First-principles data

formula	symmetry	case	method	result	experiment
CsCl-type caesium auride	Pm3̄m	-	r²SCANh	theoretical band-gap energy 1.62 eV	optical gap = 2.6 eV (CsCl type, 298 K)
SbAsS3	Pnma	(101) surface	r²SCAN+rVV10	E_surf 0.25 J m⁻²	-
FeBe₄Ge	F4̄3m	-	r2SCAN	E_f 0.02 eV per atom	-
tetragonal dichromium boride (332)	-	ISPIN = 1	r2SCAN	E_surf 3.84 J m⁻²	-
K₂ReCl₂F₄	C2/m	-	r2SCAN	maximum magnetic moment on an individual atom 1.43 μB; magnetic polarization J 0.00 T; energy of the lowest non-ferromagnetic order relative to the ferromagnetic state -2 meV per magnetic atom	-
Fr₄MnCl₆	P4/m	-	r²SCAN+U+rVV10	mass density 5.29 g/cm³; decomposition energy (negative if stable) 31 meV atom⁻¹	-
ZrMoN₂	Pnma	-	r2SCAN	E_f -1.28 eV per atom	-
Cu₂₃BeAl₈	Fm3̄m	-	r2SCAN	magnetic moment 0.00 μ_B/atom	-
KNbSe₂	R3m	-	r²SCAN+rVV10	B0 67 GPa	-
Ti₃Ta₃Mn₆Ge₂Si₄	P6̄2m	-	r2SCAN	E_f -0.54 eV per atom	-
SrY₂ZnO₅	P4/ncc	-	PET-MAD, harmonic, on a structure that the potential relaxed and DFT didn't	lowest zone-center optical phonon frequency (MLIP, imaginary shown as negative) 63 cm⁻¹; MLIP highest zone-center phonon frequency without the non-analytical correction 736 cm⁻¹; lowest phonon frequency at cell-doubling wavevectors from a machine-learning potential (negative if imaginary) 42 cm⁻¹; largest imaginary phonon frequency from a machine-learning potential (given as negative, 0 if none) 0 cm⁻¹; MLIP maximum phonon frequency 746 cm⁻¹; mean phonon frequency ⟨ω⟩ (MLIP) 282 cm⁻¹	-
Mo2TeS7	P1	-	r²SCAN+rVV10	mean atomic volume 24.0 Å^3/atom	-
ScTi₂Mn	C2/m	-	r2SCAN	E_f -0.01 eV per atom	-
Sc2Au4ZnAl	P4/mmm	-	r2SCAN	modulus of rigidity 20.5 GPa; tensile modulus 58 GPa	-
SrCuScF₆	P3̄1c	-	r2SCAN	magnetic moment 0.00 μ_B/atom	-
Sm₂PdGeRu₂O₁₂	P312	-	r²SCAN+rVV10	modulus of rigidity 66 GPa; tensile modulus 175 GPa	-
AlGe	Pmma	-	r2SCAN	mean atomic volume 19.5 Å^3/atom	-
Mg₃Co₄Ge₃	I4/mmm	-	r2SCAN	mean atomic volume 13.9 Å^3/atom	-
half-Heusler TiPdSb	-	double counting: fixed, bands: pbesol, kelvin: 600	PBEsol+DMFT at 600 K with a fixed double counting	magnetic-ion share of the DMFT DOS at the gap edge where that share is smaller (0 if gapless or if a wide band sets the gap) 0.00 %	-
Co2Ti3N3	I4/mmm	-	r2SCAN	magnetic moment 0.42 μ_B/atom	-
K8SrCdW4ReO20(AsO4)	P1	-	r2SCAN	mean atomic volume 18.7 Å^3/atom	-
Sr₈CoBi₃N₃	P4/mmm	-	r²SCAN+rVV10	mean atomic volume 26.6 Å^3/atom	-
HfNbMn₄Al₂ (001)	P4/mmm	-	r2SCAN	E_surf 1.66 J m⁻²	-
CrNb₅O₆	I4/mmm	-	r2SCAN	maximum magnetic moment on an individual atom 2.04 μB; magnetic polarization J 0.00 T; absolute spin polarisation at the Fermi level 0.00 %; energy of the lowest non-ferromagnetic order relative to the ferromagnetic state -7.5 meV per magnetic atom	-